{"formula": "GeSnS₃Te", "sg": "P3m1, trigonal", "xc": "r²SCAN+D3(BJ)", "lattice parameter a [Å]": 3.618, "unit-cell edge length c [Å]": 12.20, "ρ [g/cm^3]": 4.984, "average nearest-neighbor distance [Å]": 2.573, "minimum first-shell coordination distance d_min of Sn [Å]": 2.555, "first-shell Sn bond distance (max.) [Å]": 2.555}
{"formula": "Re₂WTaP₄", "sg": "Fmm2, orthorhombic", "xc": "PET-OMat-S (machine-learned potential)", "heat of formation [eV/atom]": -0.4}
{"formula": "Ru₂WNbTa₂", "sg": "Cmmm, orthorhombic", "case": "under 10 GPa", "xc": "DFT-r2SCAN", "frequency of the lowest Γ-point optical mode (negative values denote imaginary frequencies) [cm-1]": 108.0}
{"formula": "Y₄MgCaO₈", "sg": "Amm2, orthorhombic", "xc": "DFT-r2SCAN", "electron effective mass m* [m0]": 0.88}